DFT results

With rev-vdW-DF2 with HSE06 band edges, we obtain for Ti on B's site in zinc-blende BP in F-43m (with the pure elements as reservoirs) (remark: not converged with the cell's size; not checked against measurements) an E_form (EF at midgap) of 3.75 eV and a defect charge state q (EF at midgap) of 1 e. Calculations on the lithium interstitial in wurtzite BeO (atoms exchanged with reservoirs of the pure elements) with rev-vdW-DF2 with HSE06 band edges (remark: a lower state may be missing; not checked against measurements) yield an E_form (EF at midgap) of 2.23 eV and a defect charge state q (EF at midgap) of 1 e. Calculations on sodium at the hafnium position in ordered Hf0.5Zr0.5O2 in P-1, triclinic (ordered structure, atoms exchanged with the bulk elements) with HSE06 (remark: a hybrid suits this metal reservoir poorly; not checked against measurements) yield an E_form (EF at midgap) of 8.03 eV, a defect charge state q (EF at midgap) of -3 e, a formation energy in the +1 charge state with the Fermi level at the valence band maximum of 10.63 eV, a formation energy in the 0 charge state with the Fermi level at the valence band maximum of 11.41 eV, a formation energy in the -1 charge state with the Fermi level at the valence band maximum of 12.88 eV and a formation energy in the -3 charge state with the Fermi level at the valence band maximum of 16.20 eV. Calculations on hafnium at the gallium position in alpha-Ga2O3 in R-3c, rhombohedral (atoms exchanged with reservoirs of the pure elements) with r2SCAN with HSE06 band edges (remark: not checked against measurements) yield an E_form (EF at midgap) of -4.82 eV and a defect charge state q (EF at midgap) of 1 e. Calculations on the tantalum interstitial in zincblende InSb (atoms exchanged with reservoirs of the pure elements) with r2SCAN+rVV10 with HSE06 band edges (remark: an unsure finite-size correction; a lower state may be missing; not checked against measurements) yield an E_form (EF at midgap) of 3.29 eV and a defect charge state q (EF at midgap) of 2 e. Calculations on oxygen at the phosphorus position in 3C-GaP (atoms exchanged with reservoirs of the pure elements) with rev-vdW-DF2 with HSE06 band edges (remark: not checked against measurements) yield an E_form (EF at midgap) of -0.63 eV and a defect charge state q (EF at midgap) of 0.00 e. Calculations on a substitutional cadmium dopant in diamond-cubic Ge in Fd-3m, cubic (atoms exchanged with reservoirs of the pure elements) with rev-vdW-DF2 with HSE06 band edges (remark: an unsure finite-size correction; not checked against measurements) yield an E_form (EF at midgap) of 1.57 eV and a defect charge state q (EF at midgap) of -2 e. Calculations on nitrogen at the carbon position in β-SiC (atoms exchanged with reservoirs of the pure elements) with r2SCAN with HSE06 band edges (remark: not checked against measurements) yield an E_form (EF at midgap) of -1.77 eV and a defect charge state q (EF at midgap) of 1 e. Calculations on palladium at the indium position in zincblende InAs in F-43m, cubic (atoms exchanged with reservoirs of the pure elements) with r2SCAN+rVV10 with HSE06 band edges (remark: a lower state may be missing; not checked against measurements) yield an E_form (EF at midgap) of 2.04 eV and a defect charge state q (EF at midgap) of 0.00 e. With rev-vdW-DF2 with HSE06 band edges, we obtain for yttrium at the zirconium position in m-ZrO2 (atoms exchanged with reservoirs of the pure elements) (remark: not checked against measurements) an E_form (EF at midgap) of 0.66 eV and a defect charge state q (EF at midgap) of -1 e. With r2SCAN with HSE06 band edges, we obtain for tungsten at the germanium position in α-quartz GeO2 in P3121, trigonal (atoms exchanged with reservoirs of the pure elements) (remark: not checked against measurements) an E_form (EF at midgap) of -1.16 eV and a defect charge state q (EF at midgap) of 2 e. With rev-vdW-DF2 with HSE06 band edges, we obtain for the hydrogen interstitial in α-Si3N4 (atoms exchanged with reservoirs of the pure elements) (remark: a lower state may be missing; not checked against measurements) an E_form (EF at midgap) of 1.15 eV and a defect charge state q (EF at midgap) of 1 e. With r2SCAN with HSE06 band edges, we obtain for the copper interstitial in YAG (Y3Al5O12) (atoms exchanged with reservoirs of the pure elements) (remark: a lower state may be missing; not checked against measurements) an E_form (EF at midgap) of 3.88 eV and a defect charge state q (EF at midgap) of 1 e. Calculations on interstitial Mg in ferroelectric LiTaO3 in R3c (with the pure elements as reservoirs) with r2SCAN with HSE06 band edges (remark: a lower state may be missing; the guest may have taken a host atom's site; not checked against measurements) yield an E_form (EF at midgap) of -3.85 eV and a defect charge state q (EF at midgap) of 2 e. With r2SCAN with HSE06 band edges, we obtain for interstitial As in Al7BN8 in Cm (an ordered alloy, with the pure elements as reservoirs) (remark: a lower state may be missing; not checked against measurements) an E_form (EF at midgap) of 5.70 eV and a defect charge state q (EF at midgap) of 1 e. With rev-vdW-DF2 with HSE06 band edges, we obtain for copper at the tungsten position in 2H-WSe2 (atoms exchanged with reservoirs of the pure elements) (remark: not checked against measurements) an E_form (EF at midgap) of 4.31 eV and a defect charge state q (EF at midgap) of -1 e. With rev-vdW-DF2 with HSE06 band edges, we obtain for gallium at the silicon position in zincblende Ge0.5Si0.5 (atoms exchanged with reservoirs of the pure elements) (remark: not checked against measurements) an E_form (EF at midgap) of 0.06 eV and a defect charge state q (EF at midgap) of -1 e. With r2SCAN with HSE06 band edges, we obtain for Ba on In's site in ZnInGaO4 in R3m (with the pure elements as reservoirs) (remark: not checked against measurements) an E_form (EF at midgap) of 0.83 eV and a defect charge state q (EF at midgap) of -1 e. Calculations on tellurium at the germanium position in ordered Ge0.25Si0.75 in P-4m2, tetragonal (ordered structure, atoms exchanged with the bulk elements) with HSE06 (remark: not checked against measurements) yield an E_form (EF at midgap) of 1.73 eV, a defect charge state q (EF at midgap) of 2 e, a formation energy in the +2 charge state with the Fermi level at the valence band maximum of 0.81 eV and a formation energy in the +1 charge state with the Fermi level at the valence band maximum of 1.37 eV. With rev-vdW-DF2 with HSE06 band edges, we obtain for the argon interstitial in rutile TiO2 (atoms exchanged with reservoirs of the pure elements) (remark: a lower state may be missing; not checked against measurements) an E_form (EF at midgap) of 6.23 eV and a defect charge state q (EF at midgap) of 0.00 e. With rev-vdW-DF2 with HSE06 band edges, we obtain for niobium at the aluminum position in wurtzite AlN in P63mc, hexagonal (atoms exchanged with reservoirs of the pure elements) (remark: not checked against measurements) an E_form (EF at midgap) of 3.29 eV and a defect charge state q (EF at midgap) of 2 e. Calculations on lanthanum at the aluminum position in zincblende AlSb (atoms exchanged with reservoirs of the pure elements) with r2SCAN+rVV10 with HSE06 band edges (remark: not checked against measurements) yield an E_form (EF at midgap) of 0.05 eV and a defect charge state q (EF at midgap) of 0.00 e. With rev-vdW-DF2 with HSE06 band edges, we obtain for Ta on Ga's site in GaAl7N8 in Cm (an ordered alloy, with the pure elements as reservoirs) (remark: not checked against measurements) an E_form (EF at midgap) of 0.69 eV and a defect charge state q (EF at midgap) of 2 e. Calculations on the tantalum interstitial in Pb2ZrTiO6 in R3m, rhombohedral (atoms exchanged with reservoirs of the pure elements) with r2SCAN with HSE06 band edges (remark: a lower state may be missing; the guest may have taken a host atom's site; an unsure finite-size correction; not checked against measurements) yield an E_form (EF at midgap) of -2.63 eV and a defect charge state q (EF at midgap) of 5 e.